Simulation summary

alpha-SnO in P4/nmm, Na on Sn's site by HSE06 + a hydrogenic model with r2SCAN's band mass (remark: an unsure finite-size correction; this method missed its lab check) => transition level above valence band (0/-1) 0.11 eV, transition level below conduction band (0/-1) 0.23 eV
AlCl3 on alpha-cristobalite SiO2(101) bearing 4.9 surface NH2 groups per nm², not dissociated, surface concentration 0.61E14 cm-2 by HSE06-D3//r2SCAN+rVV10 (remark: not checked against measurements; the surface is metastable, as it has a lower form) => adsorption energy (against half a free Al2Cl6 molecule) -1.73 eV
IrH(PF3)4* → Ir(PF3)4* + H* on Ir(111) by r2SCAN+rVV10//rev-vdW-DF2 (remark: this method puts whole depositions too far uphill) => reaction energy (each species adsorbed separately) -1.90 eV
magnesium- and titanium-codoped wurtzite GaN, with 8.33% and 8.33% of cation sites occupied, respectively, fully relaxed Ga40Mg4Ti4N48 supercell, one special quasi-random structure by r2SCAN+rVV10 => volume per cation site 23.00 Å³, c/a ratio 1.615, mean internal parameter u 0.3790